Simulation summary

We ran PET-OMAD-S (machine-learned potential) on Ca4AgCuN2 [Amm2] and found that its heat of formation is -0.59 eV per atom.
When Ti3Si2Ge4 [C2, monoclinic] is calculated with vdW-DF-cx (remark: doubtful: it includes the strain energy of another functional's geometry), the heat of formation is -0.50 eV per atom.
We ran r2SCAN+rVV10 on Ti4RuFe3 [P4/mmm, tetragonal] and found that its heat of formation is -0.39 eV per atom.
When Hf2PtNiSi2 [R3m] is calculated with PET-OMat-S+D3(BJ) (machine-learned potential), the heat of formation is -0.89 eV per atom.
When CsCoF3 [P63/mmc, hexagonal] is calculated with HSE06 hybrid DFT (remark: doubtful: the run may have ended in a false, metastable or unconverged electronic or spin state), the heat of formation is -2.66 eV per atom.
We ran SevenNet-l3i5 (machine-learned potential) on Mn2Co3NiAu2N [Fmm2, orthorhombic] and found that its heat of formation is 0.02 eV per atom.
When Rb2PdF3Br [Amm2, orthorhombic] is calculated with SevenNet-0 (machine-learned potential), the heat of formation is -1.92 eV per atom.
We ran r2SCAN meta-GGA on CaZnPH [P63mc, hexagonal] and found that its heat of formation is -0.83 eV per atom.